monoclinic MoKRbCl4Br2 (space group C2), uniaxial [001] strain of -1.2%
functional: DFT-PBEsol
total magnetic moment per atom: 0.22 μ_B/atom

tetragonal CO2 (carbon dioxide) (space group P42/mnm), under an applied pressure of 4 GPa
functional: MVS
remark: doubtful
harmonic average of the effective mass of holes over crystal directions: 2.328 m_e

orthorhombic CrAsSiO (space group Pmmn), up-down-up-down spin configuration
functional: DFT-PBEsol
remark: doubtful
mean density of states in a window of roughly ±0.4 eV centred on EF: 0.301 states/eV per atom

trigonal Bi2NiSr3O9 (space group P-3m1)
functional: MACE-MPA-0 (machine-learned potential)
remark: without LO-TO splitting
highest phonon wavenumber at q = 0 (without LO–TO splitting): 679 cm-1